Calculated properties

[r²SCAN+rVV10] tetragonal radium protactinium sulfide RaPa2S5 (I4/mcm, no. 140): sizes of spin moments (with spin-orbit coupling, Pa) = 0.70 μB, net spin moment (with spin-orbit coupling) = 1.87 μB per formula unit
[r²SCAN] tetragonal MgFe2Rh4Al intermetallic (P4/mmm, no. 123): magnetisation = 0.97 T, spin polarisation at Fermi level = 71 %
[r²SCAN] orthorhombic lanthanum rhodium germanide La5RhGe2 (Pbam, no. 55): nearest neighbours (La–Rh) = 2.84 Å, nearest neighbours (La–Ge) = 3.18 Å
[r²SCAN] AcPdSbH (P3m1): wavelength (dip in reflectance) = 620 nm, reflectance (dip in reflectance) = 16 %
[r²SCAN] tetragonal Ga2Al intermetallic (P4/mmm, no. 123): bulk modulus = 60 GPa
[r²SCAN+U] orthorhombic zinc manganese oxide ZnMnO3 (Pnma, no. 62): volume = 9.2 Å³/atom
[r²SCAN] orthorhombic CuAu2Al2 intermetallic (Pmmn, no. 59): volume = 16.7 Å³/atom
[r²SCAN+U] Na2Ni(CO3)2 (R-3): formation energy = -1.74 eV/atom
[r²SCAN+U] orthorhombic BaMnO2Cl (Cmcm, no. 63): field gradient Vzz (Cl) = 0.97 ×10²¹ V/m², field gradient's asymmetry (Cl) = 0.06, quadrupole coupling size (Cl) = 1.92 MHz, highest NQR line (Cl) = 0.960 MHz
[r²SCAN+U+rVV10] tetragonal rubidium chromium bromide Rb4CrBr6 (P4/mnc, no. 128): site moments (Cr) = 3.58 μB
[r²SCAN] monoclinic barium europium uranium oxide Ba2EuUO6 (P21/c, no. 14): states at the Fermi level = 1.07 per eV per atom
[r²SCAN] monoclinic cerium yttrium sulfide CeY3S6 (P21/m, no. 11): energy above hull = 0.0 meV/atom, cohesive energy = 5.83 eV/atom, density = 4.16 g/cm³